1. atomic F adsorbed on Si(100)-(2×1), with one H on each dimer atom, at an adsorbate coverage of 0.85 per square nanometre: r2SCAN+rVV10 (remark: a bond of the surface opens) slab deformation energy 2.07 eV, interaction energy between the distorted adsorbate and distorted surface -5.83 eV, non-local van der Waals contribution to the adsorption energy -0.06 eV, ΔZPE_ads 0.06 eV, top harmonic vibrational wavenumber of the adsorbate 805 cm⁻¹
2. amorphous 3:1:1 indium-gallium-zinc oxide, O vacancy (charge +1; the missing O was bonded to 4 In; nearest metals In at 2.1 Å, In at 2.2 Å, In at 2.6 Å, In at 2.6 Å and In at 3.7 Å): HSE (remark: not checked against measurements; a learned potential made the glass; it may ionize in a larger cell) E_q − ½(E_(q−1) + E_(q+1)) (> 0: charge state q never stable) 0.62 eV